First-principles data

According to GGA-PBEsol, a neutral sulfur monovacancy (site 2 of 4) in pseudo-hollandite TlCr₅S₈ (calculated in a cell of 28 atoms) (remark: not the ground state; doubtful: it relaxed to a cell whose proportions differ from the given one's by over 8%) has a total spin moment per cell of 28.5 μ_B and a largest local magnetic moment (spin contribution) of 2.796 μ_B. According to TM, chromium replacing tin (site 1 of 2) in monoclinic TiSn₃S₈ (titanium tin sulfide) [C2/m, monoclinic] (1 of 6 replaced) (remark: doubtful: the moment doesn't fit the electron count, so bands are partly filled on this k-mesh) has a total spin moment per cell of 2.447 μ_B and a largest local magnetic moment (spin contribution) of 2.713 μ_B.